Computed values

| formula | symmetry | case | theory | mean atomic volume [Å^3/atom] |
|---|---|---|---|---|
| tetragonal Ba2TiSnO6 | #123 | -1% biaxial strain in the (110) plane | rigid-ion Morse (force field) | 13.3 |